crystal	symmetry	method	bulk modulus [GPa]
Hf4PtS10	C2/m	rVV10	39